DFT results

cubic InCo₄CuSe₈ (F4̄3m, cubic); r2SCAN; mean electron effective mass: 0.62 electron masses